At the GGA-PBEsol level, the (11-20) surface of ScInS2 in P63/mmc (7.3 Å film) shows an E$_{vac}$ − E$_{VBM}$ of 4.5 eV. According to r²SCAN, Hf at the Ta position in tetragonal MgTaRh$_2$ in P4/mmm, tetragonal (substitution level 1/8) has a ΔE$_{sub}$ of -1.4 eV. At the r²SCAN level, orthorhombic Ta$_2$Al$_3$ in Fdd2, orthorhombic shows a unit cell dimension a of 9.144 Å, a cell parameter along the b axis of 13.20 Å, a unit-cell parameter c of 5.306 Å, a density of 9.187 g/cm³, a ⟨d$_{NN}$⟩ of 2.638 Å and a separation of the closest pair of atoms of 2.595 Å. According to vdW-DF3-opt2, monoclinic CaBiS$_2$Br (100) in C2/m, monoclinic (d$_{slab}$ = 13.2 Å) (remark: doubtful: it includes the strain energy of another functional's geometry) has a surface energy of 0.5 J m-2. At the r²SCAN level, double perovskite Ba$_2$EuNbO$_6$ in I4/m, tetragonal shows an average DOS within approximately ±0.4 eV of the Fermi level of 0.282 states/eV per atom, a spin polarisation of the electronic states near the Fermi level of 100 % and a largest on-site spin moment of 5.895 μ_B. According to TASK, orthorhombic InAlBP$_3$ (010) in Imm2, orthorhombic (d$_{slab}$ = 5.5 Å) (remark: doubtful) has a workfunction of 5.0 eV. At the r²SCAN level, TiTa2Ge3Si3 in C2 shows a unit cell dimension a of 4.841 Å, a cell parameter along the b axis of 8.411 Å, a unit-cell parameter c of 6.669 Å and a conventional unit-cell parameter β of 90.15 deg. At the HISS level, monoclinic Ga$_4$AlN$_3$P$_2$ (100) in C2, monoclinic (d$_{slab}$ = 7.7 Å) (remark: doubtful: the cells may differ in a second way, such as a distortion that only some of them made, so their differences needn't come from the stated change) shows a calculated minimum direct energy gap of 1.959 eV. According to r²SCAN, a neutral Co-on-Si antisite (next to 4 Co, 2 Ge, 4 Ru and 4 Si) in orthorhombic Ru$_3$Co$_3$Ge$_2$Si$_4$ in Amm2, orthorhombic (36-atom host supercell, chemical potentials taken from the elemental phases) has an E$_f$ of 0.5 eV. According to HSE06+D3(BJ), As2SO2 in C2 has a calculated E$_g$ of 3.4 eV. According to HISS+SOC, a (10-10) surface slab of BaO (barium oxide) (thickness ≈ 8 Å, Sr substituted for the outermost Ba) has a calculated minimum direct energy gap of 3.526 eV. At the GGA-PBEsol level, hexagonal V$_4$C$_2$PS (11-20) in P-6m2, hexagonal (d$_{slab}$ = 6.1 Å) shows a calculated E$_g$ of 0.0 eV. At the LDA level, Cl substituting for S (next to 2 Hf and 1 Sn) in HfSnS4 in C2/m (1 in 24) (remark: doubtful: it includes the strain energy of another functional's geometry) shows a ΔE$_{sub}$ of -1.5 eV. At the HSE06 level, orthorhombic ordered Sn$_{0.25}$Ge$_{0.75}$ (110) in Pmm2, orthorhombic (H-terminated 3.5 Å slab) shows a calculated minimum direct energy gap of 3.572 eV. According to r²SCAN, N at the O position (site 1 of 3) in rhombohedral ZnSiO$_3$ (zinc metasilicate) in R3m, rhombohedral (x_N = 4.76%) has a total spin moment m$_s$ of the cell of 1 μ_B and a largest on-site spin moment of 0.560 μ_B. At the rev-vdW-DF2 level, Cl at the Te position in trigonal La$_6$IrTe$_2$ in P31m, trigonal (substitution level 1/6) (remark: doubtful: it includes the strain energy of another functional's geometry) shows a ΔE$_{sub}$ of 0.3 eV.